{"compound": "NbZrN2", "space_group": "P-6m2", "method": "PET-OMat-S (machine-learned potential)", "ΔEf [eV atom⁻¹]": -1.41}
{"compound": "SiGe", "space_group": "No. 194", "method": "SevenNet-0 (machine-learned potential)", "remark": "doubtful: it relaxed to a cell whose proportions differ from the given one's by over 8%", "ΔEf [eV atom⁻¹]": 0.28}
{"compound": "LiBiTi2O6", "space_group": "No. 123", "method": "revPBE", "remark": "doubtful: it includes the strain energy of another functional's geometry", "ΔEf [eV atom⁻¹]": -2.35}
{"compound": "baddeleyite-type HfO2", "method": "WC", "remark": "doubtful: it includes the strain energy of another functional's geometry", "ΔEf [eV atom⁻¹]": -3.64, "experiment": "formation enthalpy -1113 kJ/mol (monoclinic, 298 K)"}
{"compound": "Na2FeO4", "space_group": "No. 63", "system": "ferromagnetic order", "method": "PBE", "ΔEf [eV atom⁻¹]": -1.37, "experiment": "Na2FeO4 (phase not stated): formation enthalpy -251 kcal/mol, or -1.55 eV/atom"}
{"compound": "Al7P3As2Sb2", "space_group": "No. 160", "method": "WC", "ΔEf [eV atom⁻¹]": -0.38}
{"compound": "LiIrSc2", "space_group": "No. 225", "method": "LDA", "ΔEf [eV atom⁻¹]": -0.68}
{"compound": "HfZrSi2O8", "space_group": "No. 82", "method": "SevenNet-0+D3(BJ) (machine-learned potential)", "ΔEf [eV atom⁻¹]": -3.20}
{"compound": "BaCaSn2O6", "space_group": "Pm", "method": "PBE", "remark": "doubtful: it includes the strain energy of another functional's geometry", "ΔEf [eV atom⁻¹]": -2.12}
{"compound": "LiPtInGa", "space_group": "No. 216", "method": "PBEsol", "ΔEf [eV atom⁻¹]": -0.55}
{"compound": "BiSbSe2I2", "space_group": "No. 11", "method": "MACE-MPA-0 (machine-learned potential)", "remark": "doubtful: it includes the strain energy of another functional's geometry", "ΔEf [eV atom⁻¹]": -0.43}
{"compound": "ZrRuN2", "space_group": "No. 164", "method": "r2SCAN", "ΔEf [eV atom⁻¹]": -0.52}
{"compound": "In2CO", "space_group": "No. 156", "method": "r2SCAN", "ΔEf [eV atom⁻¹]": -0.23}
{"compound": "TaWCN", "space_group": "R3m", "method": "PBE", "remark": "doubtful: it includes the strain energy of another functional's geometry", "ΔEf [eV atom⁻¹]": -0.32}
{"compound": "Sn3Si", "space_group": "R3m", "method": "SevenNet-l3i5 (machine-learned potential)", "ΔEf [eV atom⁻¹]": 0.12}
{"compound": "GeSiO4", "space_group": "No. 216", "method": "PBE", "ΔEf [eV atom⁻¹]": -2.14}
{"compound": "PtPdNi2", "space_group": "No. 99", "method": "r2SCAN", "remark": "doubtful: it includes the strain energy of another functional's geometry", "ΔEf [eV atom⁻¹]": -0.04}
{"compound": "Zr2AgCuSi4", "space_group": "P-4m2", "method": "PET-OMat-S (machine-learned potential)", "ΔEf [eV atom⁻¹]": -0.42}
{"compound": "ZrTiS4", "space_group": "No. 115", "method": "PET-OMat-S (machine-learned potential)", "ΔEf [eV atom⁻¹]": -1.12}
{"compound": "Hf2ZrTiSe8", "space_group": "No. 111", "method": "PBEsol", "ΔEf [eV atom⁻¹]": -1.00}
{"compound": "GeSi2C2", "space_group": "R3m", "method": "SevenNet-0 (machine-learned potential)", "remark": "doubtful: it includes the strain energy of another functional's geometry", "ΔEf [eV atom⁻¹]": 0.65}
{"compound": "Cd4Hg2S3Se3", "space_group": "No. 156", "method": "PBEsol", "ΔEf [eV atom⁻¹]": -0.47}
{"compound": "NiRh4Al5", "space_group": "No. 83", "method": "PBEsol", "ΔEf [eV atom⁻¹]": -0.99}
{"compound": "TaMoSe4", "space_group": "P-6m2", "method": "rev-vdW-DF2", "ΔEf [eV atom⁻¹]": -0.73}